Q: What does r²SCAN give for the (110) surface of Ni7Ir (space group Fm-3m) (ending in 4 Ni over Ni3Ir)?
A: The work function is 4.46 eV.

Q: What does r²SCAN give for a substitutionally disordered alloy of MnAlxMg1−xGe (x = 0.75) (space group P4/nmm, No. 129)?
A: The atomic volume is 15.1 Å3/atom.

Task: estimate the r²SCAN result for the neutral oxygen vacancy (V_O) in indium gallium zinc oxide (space group Cmcm, No. 63) (8f (0, 0.24, 0.51), under oxygen-rich growth conditions).
Answer: unrelaxed defect formation energy 4.51 eV and change in total magnetization 0.0 μB

Task: estimate the r²SCAN result for the Sr3Cu2Sc2O5S2 (101) surface (space group I4/mmm, No. 139) (terminated by a half-occupied layer of Sr, with O beneath).
Answer: change in distance of the outermost Sr atoms from the slab midplane on relaxation -0.44 Å

Q: What does r²SCAN+rVV10 give for a hole trapped by its own lattice distortion in Na2CaP2S6·8H2O (space group C2/c, No. 15)?
A: The energy gain of the trapped state over the delocalized state is 0.50 eV, the height of the level above the top of the valence band is 1.45 eV and the lattice distortion energy is 0.95 eV.

Q: What does r²SCAN+rVV10 with HSE06 band edges give for nitrogen incorporated on the selenium sublattice (N_Se) in Ag2In2SeS3 (space group C2, No. 5) (in the growth environment that most promotes this defect)?
A: The defect formation energy ΔHD,q (q = +1, EF = EV) is 4.43 eV, the defect formation energy ΔHD,q (q = 0, EF = EV) is 3.63 eV and the defect formation energy ΔHD,q (q = -1, EF = EV) is 4.25 eV.

Q: What does HSE06 give for an interstitial hydrogen atom (H_i) in InAlTe3 (space group Cc, No. 9)?
A: The (+/−) transition level above the valence band is 0.89 eV and the (+/−) transition level below the conduction band is 0.71 eV.

Task: estimate the HSE06 result for the Cu2ScO4 (11-1) surface (space group C2/c, No. 15) (O-terminated, with O and 3 Cu beneath, from the bulk band edges).
Answer: IP 8.33 eV

Task: estimate the r²SCAN+rVV10 with HSE06 band edges result for selenium on the tungsten site (Se_W) in WMoSe4 (space group P-6m2, No. 187) (remark: further charges may be stable).
Answer: acceptor ionization energy (0/−) 0.88 eV and (0/−) acceptor level below the conduction band 0.54 eV

Task: estimate the HSE06 result for calcium on the germanium site (Ca_Ge) in Ca2GeSiN4 (space group I-4, No. 82).
Answer: acceptor ionization energy (0/−) 1.32 eV, (0/−) acceptor level below the conduction band 3.69 eV, (−/2−) double acceptor level above the valence band 1.83 eV and (−/2−) double acceptor level below the conduction band 3.17 eV

Task: estimate the HSE06 result for the selenium vacancy (V_Se) in HgCd2SeS2 (space group Cmc2_1, No. 36) (remark: further charges may be stable).
Answer: (2+/0) transition level above the valence band 1.01 eV and (2+/0) transition level below the conduction band 0.38 eV

Q: What does r²SCAN+rVV10 with HSE06 band edges give for an interstitial hydrogen atom (H_i) in RbTi2Br9 (space group P2/c, No. 13) (in the growth environment that most promotes this defect)?
A: The formation energy with the Fermi level at midgap is 0.96 eV.

Q: What does HSE06 give for an indium self-interstitial (In_i) in indium(III) selenide (space group Imm2, No. 44)?
A: The (3+/+) transition level above the valence band is 0.97 eV and the (3+/+) transition level below the conduction band is 0.16 eV.

Task: estimate the r²SCAN+rVV10 with HSE06 band edges result for a bromine self-interstitial (Br_i) in potassium hexabromoselenate (space group P4/mnc, No. 128).
Answer: unpaired-electron count n_unp at a net charge of +1 0.00, unpaired-electron count n_unp at a net charge of 0 1 and unpaired-electron count n_unp at a net charge of -1 0.00

Q: What does r²SCAN give for a substitutionally disordered alloy of Sr(Rh1−xIrx)2 (x = 0.25) (space group Fd-3m, No. 227)?
A: The mean nearest-neighbour Rh–Rh distance is 2.73 Å, the average first-neighbour Rh–Ir interatomic distance is 2.71 Å and the mean nearest-neighbour Ir–Ir distance is 2.69 Å.

Q: What does HSE06 give for the HgCdO2 (10-14) surface (space group R-3m, No. 166) (O-terminated, with HgCd beneath, from the bulk band edges)?
A: The IP is 7.31 eV.